DFT results

When Sc2FeRu3C2P2 (space group Cm) (-0.8% biaxial strain in the (100) plane) is calculated with PBEsol, the density of states within about 0.2 eV of the Fermi energy is 0.402 states/eV per atom, the strain-induced change in total energy is 1.456 meV per atom and the average in-plane normal stress (+ tensile, − compressive) is -2.063 GPa.